Computed values

Crystal; Space group; Case; Theory; Remark; Result
PbYPI₂; P6̄m2; -; PET-OMAD-S+D3(BJ) (machine-learned potential); -; lowest optical-branch frequency at the BZ center (negative for an imaginary mode) -117.2 cm^-1
cesium strontium bromide (CsSrBr₃); Cm; -; rSCAN; -; me* 0.36 m₀
Zr2Ni8AgGa; R3m; -; DFT (PBEsol); -; computed bandgap 0.00 eV
Al₃Pt₅; Pbam; -2.4% biaxial strain in the (001) plane; MEAM (force field); -; V/N 14.0 Å^3/atom
ReMoO6; Cmmm; -1.5% biaxial strain in the (100) plane; DFT (r2SCAN); -; computed bandgap 0.00 eV
rutile titanium(IV) oxide; -; +3% biaxial strain in the (110) plane, other dimensions held; Buckingham (force field); -; "energy difference ΔE with respect to the unstrained lattice 31.67 meV/atom; average in-plane stress (σxx + σyy)/2 (tensile > 0) 15.38 GPa"
ordered PtSe₁.₅Te₀.₅; P3m1; -2.4% biaxial strain in the (0001) plane; vdW-DF-C09; -; "density of states N(E) averaged over approximately EF ± 0.2 eV 0.569 states/eV per atom; energy difference ΔE with respect to the unstrained lattice 10.39 meV/atom; average in-plane stress (σxx + σyy)/2 (tensile > 0) -3.127 GPa"
hcp gold; P6₃/mmc; -; DFT (r2SCAN); without LO-TO splitting; highest phonon wavenumber at q = 0 (without LO–TO splitting) 134 cm^-1
Mn₂Er₃Ge₃; Cmcm; -; DFT (PBE); -; V/N 19.8 Å^3/atom
Cd5Zn2SSe6; R3m; +3% biaxial strain in the (10-10) plane; DFT (PBE); -; me* 0.08 m₀
ω-molybdenum; -; -; MACE-MPA-0 (machine-learned potential); -; energy relative to bcc 369.9 meV/atom
W3MoO12; Pmm2; +1.5% biaxial strain in the (001) plane; PET-MAD-S 1.6 (machine-learned potential); -; "energy difference ΔE with respect to the unstrained lattice 7.318 meV/atom; average in-plane stress (σxx + σyy)/2 (tensile > 0) 5.597 GPa"